PdRu3SiGe3 in Pm, No. 6 by SevenNet-0 (machine-learned potential) → compression modulus 135 GPa
MnP-type PtSi by MACE-MPA-0 (machine-learned potential) → compression modulus 193 GPa